Formula & Symmetry & System & Functional & Density of states within about 0.4 eV of the Fermi energy [states/eV per atom] \\
\hline
HfSbS4 & - & P substituting for S (next to 2 Hf and 1 Sb) in a sheet, 1 in 24 & r2SCAN+SOC & 0.236 \\
Ag1 Ga1 Sc1 & No. 194 & - & HSE & 0.481 \\